First-principles data

1. theta-Al$_2$O$_3$, vacancy-vacancy pair (V$_\text{Al}$–V$_\text{O}$), charge +2, spin 3/2, on the Al site with 4 O at a mean 1.77 Å and the O site with 3 Al at a mean 1.83 Å, about Cs symmetry, nucleus: Al with 4 O at 1.75 to 1.80 Å, 3.39 Å from the atom with the most spin, mean of 2 alike: DD-PBE0 on HSE06 geometries (remark: the ground state is unsure) ²⁷Al quadrupolar coupling constant -8.61 MHz, integrated spin magnetization in the atom's Voronoi volume -0.004 electrons
2. AlN, interstitial N, charge 0, spin 1/2, about Cs symmetry, nucleus: Al with 4 N at 1.84 to 1.87 Å, 1.84 Å from the atom with the most spin: hybrid DFT (HSE06) ²⁷Al quadrupolar coupling constant 5.52 MHz, EFG asymmetry parameter η 0.40, integrated spin magnetization in the atom's Voronoi volume 0.009 electrons, site-projected net spin of s character (PAW sphere) -0.002 electrons, local p-channel spin population (PAW-sphere projection) -0.004 electrons, d-projected spin magnetization within the atom's PAW sphere 0.005 electrons